DFT results

crystal  symmetry  theory  remark  enthalpy of mixing ΔH<sub>mix</sub> from the I4/mmm end members Fe<sub>2</sub>Co and Fe<sub>2</sub>Ni [meV atom⁻¹]
Fe4CoNi  P2/m  HSE12s  doubtful: the cell and its end members may not have kept one structure  -8.942